DFT results

Task: estimate the r²SCAN+rVV10 result for amorphous Si₀.₆₄La₀.₂₂Mg₀.₀₈K₀.₀₆O₁.₇₂ (remark: a learned potential made the glass; this method failed its lab check; its conductivities tend to be low).
Answer: Allen-Feldman thermal conductivity (100 K) 0.361 W/(m K), Allen-Feldman thermal conductivity (150 K) 0.484 W/(m K), Allen-Feldman thermal conductivity (200 K) 0.568 W/(m K), Allen-Feldman thermal conductivity (250 K) 0.629 W/(m K), Allen-Feldman thermal conductivity (400 K) 0.737 W/(m K) and Allen-Feldman thermal conductivity (500 K) 0.776 W/(m K)

Task: estimate the r²SCAN+rVV10 result for amorphous Hf₀.₆La₀.₂₇Si₀.₁₃O₁.₈₆₅ (remark: a learned potential made the glass; this method failed its lab check; its conductivities tend to be low).
Answer: Allen-Feldman thermal conductivity (100 K) 0.386 W/(m K), Allen-Feldman thermal conductivity (150 K) 0.516 W/(m K), Allen-Feldman thermal conductivity (200 K) 0.611 W/(m K), Allen-Feldman thermal conductivity (250 K) 0.679 W/(m K), Allen-Feldman thermal conductivity (400 K) 0.787 W/(m K) and Allen-Feldman thermal conductivity (500 K) 0.819 W/(m K)